Computed values

Calculations on the point defect Mo(Ga) in β-Ga₂O₃ (site 4i at 0.09 0 0.29) with HSE06 (remark: further charges may be stable) yield an emission width at 300 K (electron capture at charge +3) of 0.77 eV.